Calculated properties

When ordered V₂Hf₀.₅Ti₀.₅O₅ [Amm2, orthorhombic] is calculated with r2SCAN+D3(BJ), the calculated widest band gap in the vicinity of the Fermi level is 0.292 eV and the calculated E_LUMO − E_HOMO is 0.292 eV.